Calculated properties

crystal; space group; system; measured; theory; result
chromous orthosilicate (Cr2SiO4); No. 70; -; -; r2SCAN+U; "mass density 4.23 g/cm3; energy relative to competing phases 90 meV/atom"
NiK2H6; No. 164; -; -; r²SCAN; "mass density 1.99 g/cm3; cohesive energy per atom 2.49 eV/atom"
Ni5Ca2O8; No. 12; -; -; r2SCAN+U; "mass density 5.16 g/cm3; energy relative to competing phases 64 meV/atom"
Sc9Ir4Ge; P63/mmc; -; -; r²SCAN; "mass density 7.52 g/cm3; energy relative to competing phases 120 meV/atom; cohesive energy per atom 5.67 eV/atom; total density of states (TDOS) at EF 0.83 per eV per atom"
MnV2O4; I41/a; -; MnV2O4 (cubic spinel, Fd-3m): density 4.74 g/cm³ (X-ray density); r2SCAN+U; "mass density 4.72 g/cm3; energy relative to competing phases -60 meV/atom"
Ni3Ti2Si; No. 194; -; -; r²SCAN; "mass density 6.71 g/cm3; energy relative to competing phases 19 meV/atom; cohesive energy per atom 5.30 eV/atom; total density of states (TDOS) at EF 0.86 per eV per atom"
Nb2EuLi2O7; No. 139; -; -; r²SCAN; "mass density 5.45 g/cm3; energy relative to competing phases 1 meV/atom; cohesive energy per atom 6.09 eV/atom; total density of states (TDOS) at EF 0.37 per eV per atom"
ScNi4As2; P42/mnm; -; -; r²SCAN; "mass density 7.75 g/cm3; energy relative to competing phases -22 meV/atom; cohesive energy per atom 4.66 eV/atom; total density of states (TDOS) at EF 0.62 per eV per atom"
CdTi3C2 MAX phase; -; -; -; r²SCAN; "mass density 5.81 g/cm3; cohesive energy per atom 5.84 eV/atom; total density of states (TDOS) at EF 0.34 per eV per atom"
Ga2Ba; No. 74; -; -; r²SCAN; "mass density 5.93 g/cm3; cohesive energy per atom 3.11 eV/atom; total density of states (TDOS) at EF 0.15 per eV per atom"
InAgK4Te4; No. 23; -; -; r2SCAN+rVV10; "mass density 3.99 g/cm3; cohesive energy per atom 2.91 eV/atom"
ZnRuBaH6; No. 43; treated as non-magnetic; -; r²SCAN; "mass density 5.03 g/cm3; cohesive energy per atom 2.98 eV/atom"
Zr2MgKF11; No. 8; -; -; r²SCAN; "mass density 3.51 g/cm3; energy relative to competing phases 30 meV/atom; cohesive energy per atom 5.45 eV/atom"
P3O2F11; No. 1; -; -; r2SCAN+D4; "mass density 2.48 g/cm3; energy relative to competing phases 18 meV/atom"
IrPSe; No. 198; -; density 10.3 g/cm³ (pyrite type, 298 K, ordered, X-ray density); r²SCAN; "mass density 10.13 g/cm3; cohesive energy per atom 5.09 eV/atom"
Na2Ba2C3O9; No. 38; -; -; r²SCAN; "mass density 3.39 g/cm3; energy relative to competing phases 31 meV/atom; cohesive energy per atom 5.62 eV/atom"